Calculated properties

Calculations on a complex of Cl on the O site and Cl on the O site in Cu2O (Pn-3m) (charge 0) with r2SCAN (remark: such values missed their lab check, which had only other elements) yield an initial-state Cu 2p core-level binding energy shift relative to the pristine crystal for an atom 1.3 Å from the defect center of 0.07 eV, a ΔEB(Cu 2p) relative to the perfect crystal (initial state, mean of 2 atoms 1.8 Å from the defect centre) of -0.16 eV, an initial-state Cu 2p ΔBE referenced to the defect-free host (1 atom, distance to defect center 3.0 Å, algebraic minimum over 2 nonequivalent sites at that distance) of -0.39 eV, a copper 2p initial-state chemical shift in binding energy, referenced to the perfect lattice and averaged over the 2 atoms in the higher-valued of 2 distinct sets lying 3.0 Å from the centre of the defect of 0.53 eV, an initial-state Cu 2p core-level binding energy shift relative to the pristine crystal for an atom 3.3 Å from the defect center of 0.41 eV and an initial-state ΔEB(Cu 2p) w.r.t. perfect crystal (avg. of 2 atoms at r = 4.0 Å from defect center, lower-valued of 2 site types at this r) of -0.49 eV.